DFT results

| formula | case | theory | remark | result |
|---|---|---|---|---|
| diffusion of chlorine in bulk tungsten | - | r2SCAN meta-GGA | this method missed its lab check | substitutional chlorine energy relative to the most stable chlorine state there 0.00 eV; energy of substitutional Cl paired with an W-site vacancy, relative to the lowest-energy Cl state there 1.75 eV; excess energy of interstitial or interstitialcy Cl over the most favorable Cl state there 3.87 eV |
| Cl diffusion in bulk Rh | - | rev-vdW-DF2 | the same calculation in r2SCAN missed its lab check | substitutional chlorine energy relative to the most stable chlorine state there 0.00 eV; energy of substitutional Cl paired with an Rh-site vacancy, relative to the lowest-energy Cl state there 0.68 eV |
| Cl diffusion along the Σ19 (116)[1-10] symmetric tilt grain boundary in bcc Mo | - | r2SCAN meta-GGA | this method missed its lab check | substitutional chlorine energy relative to the most stable chlorine state there 1.02 eV; excess energy of interstitial or interstitialcy Cl over the most favorable Cl state there 0.00 eV |
| Cl diffusion along the coincidence interface of Cu(111) with two sheets of graphene | matched at 12:13 surface cells, rotated by 16.1°, graphene strained by -1.5% and -1.5% | r²SCAN+rVV10 | the same calculation in r2SCAN missed its lab check; an idealized interface | substitutional chlorine energy relative to the most stable chlorine state there 0.00 eV; energy of substitutional Cl paired with an Cu-site vacancy, relative to the lowest-energy Cl state there 0.35 eV; excess energy of interstitial or interstitialcy Cl over the most favorable Cl state there 0.42 eV |